{"compound": "iridium", "space_group": "Fm-3m", "system": "stretched along [111] with all other stress components relaxed to a constant 4 GPa hydrostatic pressure, stress and strain in excess of their hydrostatic values", "method": "DFT (r2SCAN)", "remark": "past the first instability in r2SCAN", "spacing of the Ir-Ir neighbours stretched most by the load at 10% strain in tension [Å]": 2.879, "spacing of the Ir-Ir neighbours stretched most by the load at 12.5% strain in tension [Å]": 2.923, "spacing of the Ir-Ir neighbours stretched most by the load at 15% strain in tension [Å]": 2.967, "spacing of the Ir-Ir neighbours stretched most by the load at 17.5% strain in tension [Å]": 3.012, "spacing of the Ir-Ir neighbours stretched most by the load at 20% strain in tension [Å]": 3.058, "spacing of the Ir-Ir neighbours stretched most by the load at 22.5% strain in tension [Å]": 3.104}